First-principles data

Compound, System, Functional, Remark, Result
amorphous In-Ga-Zn-O (In:Ga:Zn = 3:1:1), "O atom (neighbours Ga at 1.87 Å (which has 5 O), In at 2.13 Å (5 O), In at 2.16 Å (6 O), In at 2.51 Å (6 O)), undefected host, quenched structure no. 2, broadening width 1 eV, energies corrected to reproduce the experimental peak in ZnO", LAK with a full core hole on r²SCAN geometries, such values missed their lab check; a learned potential made the glass, "O K-edge XANES onset energy at σ = 0.25 Mb 532.17 eV; O K-edge XAS intensity-weighted average energy (IWAE, 528–548 eV) 538.31 eV; E_peak (O K-edge XAS, peak 1 of 3) 533.8 eV; O K-edge absorption peak energy (2nd of 3 peaks) 538.4 eV; O K-edge XANES peak position (peak 3 of 3) 546.2 eV"
glassy InGaZnO4, "O atom (neighbours Ga at 1.83 Å (which has 4 O), Zn at 1.95 Å (4 O), In at 2.06 Å (5 O); 2.53 Å from the defect) at an O vacancy (charge 0; the missing O was bonded to 1 In and 2 Zn; nearest metals Zn at 1.9 Å, In at 1.9 Å, Zn at 2.3 Å, Ga at 2.8 Å and Ga at 3.0 Å), broadening of 1 eV, energy axis shifted so the ZnO peak matches experiment", r²SCAN with a full core hole, such values missed their lab check; a learned potential made the glass, "O K-edge XANES onset energy at σ = 0.25 Mb 531.48 eV; O K-edge XAS intensity-weighted average energy (IWAE, 528–548 eV) 538.38 eV; E_peak (O K-edge XAS, peak 1 of 4) 533.5 eV; O K-edge absorption peak energy (2nd of 4 peaks) 535.6 eV; O K-edge XANES peak position (peak 3 of 4) 538.1 eV; O K-edge XANES peak energy (peak 4 of 4) 546.6 eV"
amorphous In-Ga-Zn oxide (In:Ga:Zn = 1:3:6), "O atom (neighbours Zn at 1.83 Å (which has 3 O), Zn at 1.90 Å (4 O), Zn at 1.96 Å (4 O)), defect-free, quenched sample 1, 1 eV broadening, energy scale calibrated to ZnO's measured peak", r²SCAN with half a core hole, such values missed their lab check; a learned potential made the glass, "O K-edge XANES onset energy at σ = 0.25 Mb 531.59 eV; O K-edge XAS intensity-weighted average energy (IWAE, 528–548 eV) 538.73 eV; E_peak (O K-edge XAS, peak 1 of 3) 533.8 eV; O K-edge absorption peak energy (2nd of 3 peaks) 537.4 eV; O K-edge XANES peak position (peak 3 of 3) 543.6 eV"
amorphous In-Ga-Zn-O (In:Ga:Zn = 2:1:2), "O atom (of a hydroxyl; neighbours In at 2.16 Å (which has 6 O), In at 2.31 Å (6 O); H at 0.969 Å; 0.97 Å from the defect) at interstitial H (charge +1; as a hydroxyl; nearest metals In at 2.6 Å, In at 2.7 Å, Zn at 2.7 Å, Zn at 2.8 Å and Zn at 3.0 Å), broadening of 1 eV, energy axis shifted so the ZnO peak matches experiment", r²SCAN with half a core hole, such values missed their lab check; a learned potential made the glass, "O K-edge XANES onset energy at σ = 0.25 Mb 533.13 eV; O K-edge XAS intensity-weighted average energy (IWAE, 528–548 eV) 539.65 eV; E_peak (O K-edge XAS, peak 1 of 3) 535.3 eV; O K-edge absorption peak energy (2nd of 3 peaks) 537.9 eV; O K-edge XANES peak position (peak 3 of 3) 542.1 eV"
amorphous In-Zn oxide (In:Zn = 1:3), "O atom (neighbours Zn at 1.91 Å (which has 4 O), Zn at 1.93 Å (4 O), Zn at 2.00 Å (4 O), In at 2.11 Å (6 O)), defect-free, quenched sample 3, 1 eV broadening, energy scale calibrated to ZnO's measured peak", r²SCAN with a full core hole, such values missed their lab check; a learned potential made the glass, "O K-edge XANES onset energy at σ = 0.25 Mb 532.26 eV; O K-edge XAS intensity-weighted average energy (IWAE, 528–548 eV) 538.45 eV; E_peak (O K-edge XAS, peak 1 of 2) 534.5 eV; O K-edge absorption peak energy (2nd of 2 peaks) 537.3 eV"
amorphous In-Ga-Zn-O (In:Ga:Zn = 4:2:3), "O atom (neighbours Zn at 2.00 Å (which has 4 O), In at 2.09 Å (5 O), In at 2.20 Å (5 O), In at 2.45 Å (6 O); 2.23 Å from the defect) at an O vacancy (charge +2; the missing O was bonded to 2 In, 1 Ga and 1 Zn; nearest metals Zn at 2.0 Å, In at 2.3 Å, In at 2.4 Å, Ga at 2.5 Å and Ga at 2.7 Å), broadening of 1 eV, energy axis shifted so the ZnO peak matches experiment", r²SCAN with half a core hole, such values missed their lab check; a learned potential made the glass, "O K-edge XANES onset energy at σ = 0.25 Mb 531.15 eV; O K-edge XAS intensity-weighted average energy (IWAE, 528–548 eV) 538.21 eV; E_peak (O K-edge XAS, peak 1 of 3) 533.7 eV; O K-edge absorption peak energy (2nd of 3 peaks) 538.5 eV; O K-edge XANES peak position (peak 3 of 3) 545.1 eV"
amorphous In-Ga-Zn oxide (In:Ga:Zn = 3:1:2), "O atom (neighbours In at 2.16 Å (which has 5 O), In at 2.16 Å (5 O), Ga at 2.17 Å (5 O), In at 2.24 Å (6 O)), defect-free, quenched sample 4, 1 eV broadening, energy scale calibrated to ZnO's measured peak", r²SCAN with half a core hole, such values missed their lab check; a learned potential made the glass, "O K-edge XANES onset energy at σ = 0.25 Mb 530.70 eV; O K-edge XAS intensity-weighted average energy (IWAE, 528–548 eV) 538.66 eV; E_peak (O K-edge XAS, peak 1 of 3) 533.2 eV; O K-edge absorption peak energy (2nd of 3 peaks) 535.4 eV; O K-edge XANES peak position (peak 3 of 3) 539.6 eV"
amorphous In-Ga-Zn-O (In:Ga:Zn = 10:1:1), "O atom (neighbours In at 2.07 Å (which has 6 O), In at 2.12 Å (6 O), In at 2.21 Å (6 O), Zn at 2.30 Å (5 O)), undefected host, quenched structure no. 3, broadening width 1 eV, energies corrected to reproduce the experimental peak in ZnO", r²SCAN with half a core hole, such values missed their lab check; a learned potential made the glass, "O K-edge XANES onset energy at σ = 0.25 Mb 531.19 eV; O K-edge XAS intensity-weighted average energy (IWAE, 528–548 eV) 538.43 eV; E_peak (O K-edge XAS, peak 1 of 3) 533.2 eV; O K-edge absorption peak energy (2nd of 3 peaks) 539.6 eV; O K-edge XANES peak position (peak 3 of 3) 541.1 eV"